Simulation summary

Ir self-diffusion along the coincidence interface of Ir(111) with bcc Ta(110) (matched at 6:5 surface cells, rotated by 19.5°, Ta strained by 0.8% and -1.3%) was studied in r2SCAN (remark: this method missed its lab check; an idealized interface; metastable, as the host can rebuild around the defect; the defect probably lies lower away from the interface), where its iridium self-interstitial formation energy equals 2.81 eV.